DFT results

formula & case & method & remark & result \\
\hline
(Li, Ti) co-doped layered hexagonal AlN with 2.08% Li and 4.17% Ti on the cation sites, layers held flat & cell and ions relaxed to zero stress, single Al45Ti2LiN48 SQS cell & r2SCAN+rVV10 & - & effective coordination number of Al 4.7; mean bond length of aluminum atoms 1.945 angstrom; effective coordination number of Ti 4.7; mean bond length of titanium atoms 1.970 angstrom; effective coordination number of Li 4.8; mean bond length of lithium atoms 2.068 angstrom \\
amorphous Ga-Zn oxide (Ga:Zn = 2:1) & Ga atom (bonded to 4 O; 3.94 Å from the defect) at interstitial H (charge +1; as a hydroxyl; nearest metals Ga at 2.3 Å, Zn at 2.4 Å, Ga at 2.5 Å, Ga at 2.5 Å and Zn at 2.6 Å) & DFT (r2SCAN) & such values missed their lab check; a learned potential made the glass & ⁷¹Ga quadrupole coupling C_Q (eQV_zz/h) -21.8 MHz; quadrupolar asymmetry parameter ηQ 0.67 \\